ThB<sub>4</sub> (P4/mbm, No. 127) by r2SCAN → ρλ along the worst axis 19.9 ×10⁻¹⁶ Ω m²
Sr<sub>2</sub>Au<sub>6</sub>Ge<sub>3</sub> (P-62m, No. 189) by r2SCAN → ρλ along the worst axis 27.1 ×10⁻¹⁶ Ω m²
Ce<sub>2</sub>CuGe<sub>6</sub> (Amm2, No. 38) by r2SCAN → ρλ along the worst axis 55.6 ×10⁻¹⁶ Ω m², degree of spin polarization of the current -16 %
La<sub>7</sub>AsN<sub>5</sub> (Cmcm, No. 63) by r2SCAN → ρλ along the worst axis 124 ×10⁻¹⁶ Ω m²